First-principles data

1. RP-type layered perovskite Sr$_{2}$ZrO$_{4}$, (001) film biaxially strained by +2%, P42/ncm structure, indexed on the parent RP cell with a ≤ b, single domain, clamped at constant strain, 0 K: r²SCAN+rVV10 with PBEsol's Born charges and ε∞ (remark: not checked against measurements) secant permittivity along the film normal between ±1 MV/cm 13.6, change in out-of-plane polarization from 0 to 1 MV/cm 1.11 μC/cm², out-of-plane energy storage density at 1 MV/cm 0.56 J/cm³